Calculated properties

At the HSE06 level, Co4GeSi3Ta2 (space group Amm2, orthorhombic) shows an E_f of -0.24 eV atom⁻¹.